Computed values

[DFT-HSE06] In-on-Hf substitutional defect near the amorphous HfO₂/amorphous In₃GaZn₂O₈ heterointerface, 1.2 Å into the amorphous HfO2 from interface 1, at a site bonded to 6 O (remark: one site in one model; one charge is only metastable; the glass itself may hold the carrier; this method missed its lab check): transition level above valence band of amorphous In3GaZn2O8 (0/-1) = -0.26 eV, transition level below conduction band of amorphous In3GaZn2O8 (0/-1) = 2.52 eV, transition level above valence band of amorphous HfO2 (0/-1) = 0.17 eV, transition level below conduction band of amorphous HfO2 (0/-1) = 5.39 eV
[DD-PBE0 on HSE06 geometries] aluminium nitride, (Sc_{Al}–Va_{N}) defect complex, charge -1, spin 1, about Cs symmetry, nucleus: Al with 3 N at 1.92 to 1.94 Å, 2.87 Å from the atom with the most spin, mean of 2 alike: quadrupole coupling eQVzz/h of ²⁷Al = -3.27 MHz, net spin on the atom (in its Voronoi cell) = 0.242 electrons
[optB86b-vdW on r2SCAN geometries] hafnium mononitride in Fm-3m, Cd_{N} defect, rich limits set by the pure elements or spontaneous vacancies, ignoring other compounds (remark: not checked against measurements): solution energy (Hf-rich, Cd from bulk Cd) = 6.84 eV, solution energy (N-rich, Cd from bulk Cd) = 8.50 eV
[rev-vdW-DF2] Al(CH₃)₂Cl* on Al-terminated Al₃Ta(110) precovered with 17.2 Al*/nm², 1.4 nm² cell: shortest bond from adsorbate Al to surface Al = 2.71 Å, shortest bond from adsorbate Cl to surface Al = 2.39 Å, Al-C bond length within the adsorbate = 1.97 Å, Al-Cl bond length within the adsorbate = 2.34 Å
[RPBE//rev-vdW-DF2] formation of CHOH* and O* from HCOOH* on the Ir(111) slab with Cp preadsorbed at a surface density of 1.9 nm⁻², 1.61 nm² cell (remark: the layer has a lower arrangement that the search missed; any barrier to entering the layer is left out): energy of the transition state relative to the gas-phase reactant = 1.28 eV
[B3LYP-D4/C-PCM] first transition state in the aqueous cleavage of the Si-O bond of SiH2(SiH3)-OH (a cluster model of silicon) by acid hydrolysis with H3O⁺, 3 further explicit waters, etchant at 1 mol/L, associative path; at this point: Si-O forms and H transfer: Si-O distance (bond to the leaving group) = 1.735 Å, magnitude of the imaginary frequency = 507 cm-1, Si-O distance (forming bond) = 2.635 Å, angle between the forming bond and the bond to the leaving group = 176 degrees
[DFT-r2SCAN] germanium-doped Zn₂SnO₄ (P₄₁₂₂) (Ge on 6.25% of Sn sites, 7.7 × 10²⁰ Ge atoms per cm³), periodic array of neutral dopants, at the undoped r2SCAN lattice, no spin-orbit coupling (remark: the same calculation in HSE06 missed its lab check): theoretical change in the band gap on doping (between the host-like band edges) = -0.014 eV
[DFT-HSE06] N_O-H complex near the a-Al₂O₃/a-InGaZnO₄ interface, 0.2 Å into the amorphous InGaZnO4 from interface 1 (remark: one site in one model): net spin moment (charge state +2) = 0.00 μB
[HSE06 ΔSCF on r2SCAN geometries] a-InZnO (In:Zn = 1:5), O atom (of a hydroxyl; neighbours Zn at 2.01 Å (which has 4 O), Zn at 2.10 Å (5 O), Zn at 2.11 Å (4 O); H at 0.974 Å; 0.97 Å from the defect) at interstitial H (charge -1; as a hydroxyl; nearest metals Zn at 2.4 Å, Zn at 2.4 Å, Zn at 2.6 Å, Zn at 2.8 Å and In at 2.9 Å) (remark: a learned potential made the glass; it may ionize in a larger cell; metals trap two of the electrons, and in HSE06 such forms are almost never as stable as charge +1; without the cell's charged background, about 0.2 eV higher per unit of positive charge): core-level O 1s binding-energy shift (relative to its element's mean in the defect-free film) = 1.78 eV
[r2SCAN ΔSCF on r2SCAN+rVV10 geometries] bare Ge(100), with buckled dimers (p(2×2)), C atom (bonded to O and Co; one of 2 alike) of intact adsorbed CoCp(CO)2, coverage 0.78 per nm² (remark: not checked against measurements; less sure, as electrons probably drifted into a level that the hole pulls down): core-level C 1s binding-energy shift (relative to C bonded to O and Co in gaseous CoCp(CO)2) = -0.39 eV, final-state (screening) part of the C 1s shift (relative to C bonded to O and Co in gaseous CoCp(CO)2) = -2.11 eV
[DFT (LDA)] (Y, F) co-substituted perovskite SrZrO₃ (1 Y on Zr sites and 1 F on O sites per 8 formula units), lowest arrangement found, stress-free, space group P1, pseudocubic axes a ≤ b ≤ c (remark: not checked against measurements; includes local shifts around the defects): mean polar displacement of Zr along a = 0.015 Å, mean polar displacement of Zr along b = 0.002 Å, mean polar displacement of Zr along c = 0.006 Å
[RPBE//rev-vdW-DF2] the reaction AlH2Cl* → AlH2* + Cl* on Al-terminated Ni2Al3(10-11) (remark: this method puts whole depositions too far uphill): reaction energy (each species adsorbed separately) = -0.10 eV
[B2GP-PLYP-D3(BJ)//ωB97X-D3(BJ)] gas-phase dissociative ionization e⁻ + ZrCl3(dmae) → ZrCl3 + dmae⁺ (rearranged) + 2 e⁻, dmae: 2-dimethylaminoethoxo (remark: not checked against measurements): thermochemical threshold energy at 0 K = 10.43 eV
[ωB97M-V/SMD//B3LYP-D4] breaking of the Si-O bond in a cluster model of SiO₂, SiF₃-OSiH₃, on reaction with OH⁻ in the aqueous phase, 6 further explicit waters, etchant at 1 mol/L, associative path (remark: this method missed its lab check): Gibbs energy barrier at 25 °C (largest rise from the reactants or any minimum reached first) = 52.5 kJ/mol, log10 of the Eyring rate per bond in s⁻¹ (25 °C, 1 mol/L of etchant) = 3.6
[ωB97X-D3(BJ)] the gas-phase protolysis Rh(C2H4)2(acac) + N2H4 → Rh(NH2NH)(C2H4)2 + Hacac, Hacac: acetylacetone (enol), acac: acetylacetonate: Rh-O distance (reacting bond in the first reactant) = 2.05 Å, Rh-O Mayer bond order (reacting bond in the first reactant) = 0.72, Hirshfeld charge on the Rh in the first reactant = 0.36 e, H-N distance (reacting bond in the second reactant) = 1.02 Å, H-N Mayer bond order (reacting bond in the second reactant) = 0.99
[DFT-r2SCAN] molybdenum monophosphide in P-6m2, vacancy-assisted Ir migration, on Mo's site, paired with a vacancy of Mo (remark: not checked against measurements; a structure wasn't relaxed in its final electronic state): solute-vacancy binding energy (positive if they attract) = 0.32 eV
[DFT-r2SCAN] amorphous oxide with a metal composition of In:Ga:Zn = 2:3:1, O atom (bonded to 4 Ga; 2.63 Å from the defect) at an O vacancy (charge 0; the missing O was bonded to 1 In, 2 Ga and 1 Zn; nearest metals In at 1.6 Å, Ga at 1.7 Å, Ga at 2.3 Å, Zn at 2.8 Å and Ga at 3.4 Å) (remark: not checked against measurements; a learned potential made the glass; with the core hole its sign may differ): initial-state O 1s binding-energy shift (relative to its element's mean in the defect-free film) = 0.26 eV, initial-state O 1s binding-energy shift (relative to the same atom without the defect) = 0.10 eV
[harmonic transition-state theory on RPBE//rev-vdW-DF2] the reaction AlH3(N(CH3)3)* → AlH3* + N(CH3)3* on Al-terminated RuAl(100) precovered with 3.1 (Cp) per nm², 1.61 nm² cell (remark: no saddle, and the path may rise further; may be too fast, as any rise to the separated fragments isn't counted): log10 of the reaction probability per collision from the gas (300 °C, if the layer doesn't block it) = -8.9
[harmonic transition-state theory on r2SCAN+rVV10//rev-vdW-DF2] MoO₂Br₂* → MoO₂Br* + Br* on I-precovered, Si-terminated tetragonal MoSi₂(112) (5.6 I/nm²), 1.24 nm² cell (remark: the same calculation in rev-vdW-DF2 missed its lab check on clean surfaces' barriers; the surface itself rearranges; the layer rearranges into a higher form than its reference, and a lower one may exist; the search may have missed a lower arrangement of the layer; may be too fast, as any rise to the separated fragments isn't counted): log10 of the forward rate constant in s⁻¹ (200 °C) = 0.0, log10 of the forward rate constant in s⁻¹ (300 °C) = 2.2, log10 of the forward rate constant in s⁻¹ (400 °C) = 3.8, log10 of the reaction probability per collision from the gas (300 °C, if the layer doesn't block it) = 0.0
[DFT-r2SCAN] 4H-carborundum in P6₃mc, Al substitutional on Si paired with a vanadium substitutional on Si, 4H polytype, charge 0, on the Si site with 4 C at 1.89 to 1.90 Å and the Si site with 4 C at 1.88 to 1.89 Å, atom: V with 4 C at 1.88 to 1.94 Å, part of the defect: Bader charge of V (ground state) = 1.62 e
[transition-state theory with Eckart tunneling on ωB97M-V//ωB97X-D3(BJ)] Sn(N(CH₃)₂)4 + Si₂H₆ → Sn(N(CH₃)₂)3(SiH₃) + SiH₃N(CH₃)₂ (silylation, gas phase) (remark: not checked against measurements): log10 of the reaction probability per collision (100 °C, high-pressure limit) = -18.1, log10 of the reaction probability per collision (200 °C, high-pressure limit) = -15.6, log10 of the reaction probability per collision (300 °C, high-pressure limit) = -14.0, log10 of the reaction probability per collision (400 °C, high-pressure limit) = -12.8
[DFT-HSE06] In-on-Hf substitutional defect near the amorphous HfO₂/amorphous InGa₃Zn₂O₈ heterointerface, 5.7 Å into the amorphous HfO2 from interface 2, at a site bonded to 7 O, Fermi level at the VBM of amorphous InGa3Zn2O8, against tetragonal In and hcp Hf (remark: one site in one model; not converged with the cell's size; a hybrid's energy for a metal is a doubtful reference; not checked against measurements): formation energy (charge +1) = 6.61 eV
[DFT-PBEsol] P substitutionals on Ti sites at the (101) TB in C54 TiSi₂, 1.24 solute atoms per nm², with a the shortest axis and c the longest (remark: not checked against measurements): segregation energy from the same sort of site in bulk TiSi2 (negative if bound) (most stable site) = -0.54 eV
[DD-r2SCAN] CuAu-I ordered In₀.₅Ga₀.₅As in P-4m2, Pd_{Ga} defect, net spin 1 μB at charge 0 and 0 μB at charge -1 (remark: such values missed their lab check): vertical emission energy if radiative (electron capture at charge 0) = 0.10 eV, vertical photoionization energy (electron release from charge -1) = 0.35 eV, vertical emission energy if radiative (hole capture at charge -1) = 0.30 eV, vertical photoionization energy (hole release from charge 0) = 0.55 eV
[DFT-r2SCAN] a-InGaO (In:Ga = 2:1), O atom (bonded to 2 In and 2 Ga; 2.44 Å from the defect) at an O vacancy with one H 2.8 Å away (charge -1; as H on metal; the missing O was bonded to 2 In and 2 Ga; the metals nearest to the vacant site are In at 1.8 Å, Ga at 1.9 Å, In at 2.2 Å, Ga at 2.5 Å and Ga at 3.6 Å) (remark: such values missed their lab check; a learned potential made the glass; metals trap two of the electrons, and in HSE06 such forms are almost never as stable as charge +1; includes a lasting rearrangement of the glass): quadrupole coupling C_Q of ¹⁷O = -2.94 MHz, field-gradient asymmetry η = 0.71
[r2SCAN+rVV10] SiO₂ (amorphous, surface OH: 4.1 nm⁻²), band of the Si-O stretch of O bonded to Hf and Si (mixed with the bend of OH bonded to Si; motion of the slab's own bonds; the lower in wavenumber of 2 such; 2 modes per cell) at the reacting site after the step O-H* + O-Hf(NEtMe)3* → (O)2Hf(NEtMe)2* + HNEtMe (earlier: Hf(NEtMe)4 binds at O-H and loses NEtMe as HNEtMe), 1.5 nm² cell (remark: such values missed their lab check in r2SCAN+rVV10; one small patch, and a learned potential made the glass; the product may have lower forms): harmonic wavenumber of the band's lowest mode = 960 cm-1, harmonic wavenumber of the band's highest mode = 974 cm-1
[DFT-HSE06] elemental silicon, Siᵢ defect, net spin 1 μB at charge +1 and 0 μB at charge 0, in a metastable form at charge +1 (remark: one charge is never the lowest (negative U); one vibration describes it poorly; such values missed their lab check): Huang Rhys factor (charge +1, from the geometry of charge 0) = 25, effective phonon energy (charge +1, along the +1/0 configuration coordinate) = 12 meV, Huang Rhys factor (charge 0, from the geometry of charge +1) = 27, effective phonon energy (charge 0, along the +1/0 configuration coordinate) = 17 meV, emission width at 0 K (electron capture at charge +1) = 0.14 eV
[rev-vdW-DF2 on r2SCAN+rVV10 geometries] single Se atom on free-standing monolayer 1H-MoS₂ with two S vacancies, one per face, as close together as possible, at the transition state for passing through (remark: bonds of the sheet break open): net spin moment = 2 μB
[r2SCAN+rVV10] Cl at the coincidence interface of Ru(0001) with two sheets of graphene, one solute atom per 0.82 nm², matched at 13:16 surface cells, rotated by 13.9°, graphene strained by -1% and -1% (remark: not checked against measurements; an idealized interface, with no sites tried inside the graphene): free-surface segregation energy from a substitutional site in bulk Ru (negative if bound) (solute on the graphene fracture surface) = -3.28 eV
[DFT-PBEsol] amorphous Ru50W50, melt-quenched (remark: a learned potential made the glass): shortest distance from Ru to the nearest Ru = 2.41 Å, shortest distance from Ru to the nearest W = 2.36 Å, shortest distance from W to the nearest W = 2.47 Å
[r2SCAN on HSE06 geometries] C in Fd-3m, Mg on C's site next to a vacancy of C, charge -3, spin 1/2, about Ci symmetry, nucleus: C with 3 C at 1.49 to 1.51 Å and 1 Mg at 2.06 Å, 2.75 Å from the atom with the most spin, mean of 2 alike: net spin on the atom (in its Voronoi cell) = 0.163 electrons
[CCSD(T) with measured sublimation enthalpies] reaction Mo(N(CH3)2)4(g) + 4 BH3(g) → Mo(s) + 4 BH2N(CH3)2(g) + 2 H2(g): reaction enthalpy at 298 K = -8.63 eV